At the HSE06 level, alpha-PdCl2 (Pnnm) shows a calculated smallest direct band-gap energy Eg,dir of 2.86 eV.
At the r2SCAN level, ScTiNbB6 (P6mm) shows a net magnetization of 0.00 μB/atom.